Computed values

We ran r²SCAN ΔSCF on an In atom (with a share of the trapped electrons; neighbours O at 2.12, 2.15 and 2.20 Å; nearest metal Zn at 2.73 Å; 4.56 Å from the defect) at interstitial H (charge -1; as a hydroxyl; nearest metals Zn at 2.4 Å, Zn at 2.6 Å, Zn at 2.7 Å, Zn at 2.9 Å and Zn at 3.0 Å) in amorphous In-Zn oxide (In:Zn = 1:5) (remark: not checked against measurements; a learned potential made the glass; it may ionize in a larger cell; metals trap two of the electrons, and in HSE06 such forms are almost never as stable as charge +1; without the cell's charged background, about 0.2 eV higher per unit of positive charge) and found that its core-level In 3d binding-energy shift (relative to its element's mean in the defect-free film) is -0.94 eV. We ran HSE06 on N on O's site next to a vacancy of Mg in MgO (space group Fm-3m) (charge -1, spin 1, about C2v symmetry, nucleus: N with 5 Mg at 2.19 to 2.24 Å, part of the defect and with the most spin) and found that its isotropic ¹⁴N hyperfine coupling a is 13.7 MHz, its axial ¹⁴N hyperfine coupling b (A∥ = a + 2b) is -19.8 MHz, its quadrupole coupling eQVzz/h of ¹⁴N is -7.39 MHz, its field-gradient asymmetry η is 0.04, its net spin on the atom (in its Voronoi cell) is 1.638 electrons and its net s spin on the atom (in its PAW sphere) is 0.032 electrons. When an Osᵢ center in TiN (space group Fm3̄m) is calculated with PBEsol on r²SCAN geometries (remark: not checked against measurements), the solution energy (against bulk Os) is 11.05 eV. When one impact of a neutral 15 eV Ar atom on rearranged amorphous Al₂O₃ with F (0° incidence, targeted 0.1 Å from the highest atom, which is F, passing 0.07 Å from F 1.3 Å over the top and 0.98 Å from Al level with the top, 0 K slab, z positive into the surface from the host's highest atom) is calculated with r²SCAN molecular dynamics (remark: the total energy wasn't well conserved; one trajectory, not a mean; a learned potential made the glass), the gain in potential energy (at 397.9 fs) is 5.22 eV and the gain in potential energy (at 439.9 fs) is 4.95 eV. We ran r2SCAN on Mo3Si (space group Pm-3n) (Cr3Si-type structure, in tension along [111], other stresses relaxed) (remark: not checked against measurements) and found that its engineering tensile strain at the peak stress is 20 %. When a Ga atom (neighbours O at 1.86, 1.89 and 1.92 Å; H at 1.56 Å; nearest metal In at 3.12 Å; 1.56 Å from the defect) at an O vacancy holding one H (charge +1; as H on metal; the missing O was bonded to 1 In and 2 Ga; nearest metals Ga at 1.8 Å, In at 2.3 Å, Ga at 3.0 Å, Ga at 3.6 Å and Ga at 3.7 Å) in amorphous In-Ga oxide (In:Ga = 1:5) is calculated with HSE06 on r²SCAN geometries (remark: such values missed their lab check; a learned potential made the glass; includes a lasting rearrangement of the glass), the quadrupole coupling C_Q of ⁷¹Ga is -26.1 MHz and the field-gradient asymmetry η is 0.78. When an O atom (bonded to 2 In and 1 Zn; to 3 In and 1 Zn without the defect; 2.87 Å from the defect) at an O vacancy (charge +2; the missing O was bonded to 1 In and 3 Zn; nearest metals Zn at 2.0 Å, Zn at 2.0 Å, In at 2.4 Å, Zn at 2.5 Å and Zn at 2.9 Å) in amorphous In-Ga-Zn oxide (In:Ga:Zn = 1:3:6) is calculated with r2SCAN (remark: not checked against measurements; a learned potential made the glass; without the cell's charged background, about 0.2 eV higher per unit of positive charge; with the core hole its sign may differ), the initial-state O 1s binding-energy shift (relative to its element's mean in the defect-free film) is -0.06 eV and the initial-state O 1s binding-energy shift (relative to the same atom without the defect) is 0.10 eV. When a single magnesium atom on the (111) face of iridium (without surface reaction) is calculated with PBEsol (remark: the same calculation in r2SCAN+rVV10 missed its lab check), the binding energy against the free atom (positive if bound) is 2.82 eV. We ran HSE06 on a Lu_Hf center in baddeleyite-type HfO₂ (charge +1, spin 1, about C1 symmetry, nucleus: O with 2 Hf at 2.14 to 2.17 Å and 1 Lu at 2.35 Å, with the most spin) (remark: a lower, rearranged state exists) and found that its net p spin on the atom (in its PAW sphere) is 0.647 electrons. When the reaction Hf-N + H2 → Hf-H + H-N of one molecule with one Hf-N bond in glassy Hf₂Si₂O₅N₂ (minimum from a search over such bonds) is calculated with r²SCAN+rVV10 (remark: barely checked against measurements; a learned potential made the glass; probably about 0.2 eV too low, to judge by coupled cluster on molecules; the search is unsure in glasses with a metal; not counting bonds whose product is barely a minimum; the attacked bond doesn't fully break), the transition-state energy (relative to the free gas and the empty glass) is 0.49 eV. When a single N atom inserted into amorphous W₄N (in one cell, at the highest saddle of the easiest endless path, with nearby atoms W 1.96, W 2.00, W 2.04, W 2.12 Å away) is calculated with r2SCAN (remark: a learned potential made the glass; no mode is imaginary here, as the unstable one also moves the host), the vibrational frequency of N in the fixed host (lowest of three modes) is 319 cm⁻¹, the vibrational frequency of N in the fixed host (middle of three modes) is 432 cm⁻¹ and the vibrational frequency of N in the fixed host (highest of three modes) is 748 cm⁻¹. We ran ωB97M-V/SMD//B3LYP-D4 on the aqueous cleavage of the Ge-Si bond of Ge(OH)F2-SiH3 (a cluster model of SiGe) by OH⁻ (3 further explicit waters, etchant at 1 mol/L, associative path) (remark: this method missed its lab check; the change with temperature is unreliable; ωB97M-V's barriers for Ge and SiGe are far above those from measured etch rates) and found that its Gibbs energy barrier at 80 °C (largest rise from the reactants or any minimum reached first) is 151.4 kJ/mol and its log10 of the Eyring rate per bond in s⁻¹ (80 °C, 1 mol/L of etchant) is -9.5. When V_O in a-In-Si-O (In:Si = 14:1) (site-averaged) is calculated with HSE06 (remark: a learned potential made the glass; not checked against measurements; the RPA puts such levels lower in energy; leaves out sites that trap nothing, so probably too deep for the whole film; some of its traps are shallow in r2SCAN, and may ionise in a larger cell), the transition level below conduction band (+2/0) is -0.71 eV, the transition level below conduction band (+2/0, after any downhill hop at each charge) is -0.75 eV and the transition level below conduction band (+2/0, with both charges kept at one site) is -0.40 eV. We ran LAK on r²SCAN geometries on an O atom (bonded to 1 In, 1 Ga and 1 Zn; 2.58 Å from the defect) at an O vacancy holding one H (charge -1; as H on metal; the missing O was bonded to 1 In, 2 Ga and 1 Zn; nearest metals Zn at 1.6 Å, Ga at 2.0 Å, Ga at 2.1 Å, In at 2.5 Å and Ga at 2.9 Å) in amorphous phase of In-Ga-Zn-O with 2:3:1 cation stoichiometry (remark: such values missed their lab check; a learned potential made the glass; it may ionize in a larger cell; metals trap two of the electrons, and in HSE06 such forms are almost never as stable as charge +1) and found that its quadrupole coupling C_Q of ¹⁷O is 5.35 MHz. When the recoil ejection of Zn from the surface of hexagonal (wurtzite) ZnO(101̄0), starting from the bare surface, with 2 Cl in place of O at 1.5 per nm² (kick along the outward normal to the Zn atom, which has 2 Zn-O and 2 Zn-Cl bonds to the surface and lies 2.85 Å below the highest atom, 1.34 nm² cell at 0 K, one trajectory after a recoil of 13.85 eV, the departing fragment being the kicked atoms with any ligands that hung on them, less any that have broken away) is calculated with r²SCAN molecular dynamics, the kinetic energy of the departing fragment along the normal (at 8.43 fs) is 12.76 eV, the kinetic energy of the departing fragment along the normal (at 17.53 fs) is 10.78 eV, the kinetic energy of the departing fragment along the normal (at 25.57 fs) is 9.90 eV, the kinetic energy of the departing fragment along the normal (at 35.45 fs) is 9.18 eV, the kinetic energy of the departing fragment along the normal (at 45.85 fs) is 7.94 eV and the kinetic energy of the departing fragment along the normal (at 55.38 fs) is 6.82 eV. When the reaction Zr(MeCp)2* + H* → Zr(MeCp)* + MeCpH* on Al-terminated D023-ZrAl3(110) (MeCpH: 1-methylcyclopentadiene) is calculated with harmonic transition-state theory on rev-vdW-DF2 (remark: this method missed its lab check on barriers; the saddle is only one stage's, and another may be higher; DFT didn't follow the whole path; an earlier saddle may be higher), the log10 of the forward rate constant in s⁻¹ (200 °C, per site at unit coverages) is 5.1, the log10 of the forward rate constant in s⁻¹ (300 °C, per site at unit coverages) is 6.5, the log10 of the forward rate constant in s⁻¹ (400 °C, per site at unit coverages) is 7.4 and the log10 of the backward rate constant in s⁻¹ (300 °C, per site at unit coverages) is 6.9. When a Niᵢ center in Ta₄N₃ (space group I4/mmm) (vacancy-ordered rock-salt structure) is calculated with PBEsol on r²SCAN geometries (remark: not checked against measurements), the solution energy (against bulk Ni) is 2.20 eV. We ran ωB97M-V/SMD//B3LYP-D4 on the aqueous WO₂(OH)-OWO₂OH + OH⁻ reaction (W–O cleavage, WO₃ cluster model) (1 additional explicit water molecule(s), etchant 1 mol/L, hydrolysis pathway) (remark: this method missed its lab check; includes the metal's uptake of water; the metal may hold too few waters; with so few waters the separated reactants lie too high, so the etchant seems too reactive; forms with a further bridge, which can be much lower, were left out) and found that its Gibbs energy of the reactant complex relative to the separated reactants (25 °C) is -130.7 kJ/mol. When an O atom (bonded to 2 Ga and 1 Zn; 3.19 Å from the defect) at an O vacancy (charge 0; the missing O was bonded to 1 Ga and 2 Zn; nearest metals Ga at 1.5 Å, Zn at 1.8 Å, Zn at 2.1 Å, Ga at 2.8 Å and Ga at 3.3 Å) in non-crystalline Ga-Zn oxide of metal composition Ga:Zn = 1:1 is calculated with r2SCAN (remark: not checked against measurements; a learned potential made the glass; with the core hole its sign may differ), the initial-state O 1s binding-energy shift (relative to its element's mean in the defect-free film) is 0.15 eV and the initial-state O 1s binding-energy shift (relative to the same atom without the defect) is 0.01 eV. When interstitial H near the interface of pseudomorphic Ge on Si(001) (5.8 Å into the Ge from interface 1, bonded to 2 Ge at charge +1, bonded to 1 Ge at charge -1) is calculated with HSE06 (remark: one site in one model; this method missed its lab check; includes rebonding), the mass-weighted displacement ΔQ between the charge states (+1/-1) is 8.2 amu^½ Å. We ran HSE06 on r²SCAN geometries on an O atom (bonded to 2 Ga and 1 Zn; 2.85 Å from the defect) at interstitial H (charge +1; as a hydroxyl; nearest metals Ga at 2.4 Å, Ga at 2.4 Å, Ga at 2.8 Å, Zn at 2.9 Å and Ga at 3.0 Å) in amorphous phase of In-Ga-Zn-O with 1:4:1 cation stoichiometry (remark: such values missed their lab check; a learned potential made the glass) and found that its quadrupole coupling C_Q of ¹⁷O is 5.07 MHz. When antipolar orthorhombic (Pbca) HfO2 with Al on 6.25% of the cation sites and Ta on 6.25% of the cation sites (clamped to the polar phase's (001) plane at +2% biaxial strain, in its own lowest orientation, one quasi-random Hf28Al2Ta2O64 cell) is calculated with r²SCAN+rVV10, the volume per cation site is 33.08 Å³ and the mean in-plane stress (positive if tensile) is 8.0 GPa. We ran r²SCAN+rVV10 on (0001)-oriented wurtzite Al₀.₆₇Sc₀.₃₃N between shorted (110)-oriented molybdenum electrodes (8 cation planes thick, ordered alloy with zigzag chains of the rarer cation, bcc Mo strained to fit the film, single domain, with Y in place of all the outermost cations at its top interface, polarized toward the top interface, planes counted from the interface that the polarization points away from) (remark: not checked against measurements; an interface reacted) and found that its density of states at the Fermi level in cation plane 7 is 0.012 per eV per cation and its density of states at the Fermi level in cation plane 8 is 0.23 per eV per cation. We ran r2SCAN on an O atom (bonded to 3 In and 1 Zn; 2.85 Å from the defect) at an O vacancy (charge +2; the missing O was bonded to 1 In, 1 Ga and 1 Zn; nearest metals In at 2.2 Å, Ga at 2.5 Å, Zn at 2.7 Å, Zn at 2.7 Å and In at 3.5 Å) in amorphous phase of In-Ga-Zn-O with 3:2:1 cation stoichiometry (remark: such values missed their lab check; a learned potential made the glass) and found that its quadrupole coupling C_Q of ¹⁷O is 3.21 MHz and its field-gradient asymmetry η is 0.16.